Calculated properties

According to PBEsol on HSE06 geometries, a rhodium interstitial in diamond cubic Si (charge 0, spin 1/2, about C2v symmetry, nucleus: Rh with 10 Si at 2.41 to 2.89 Å, part of the defect and with the most spin) (remark: not a gapped ground state in this method; sensitive to the k-mesh) has a Voronoi atomic spin population ρ of 0.257 electrons.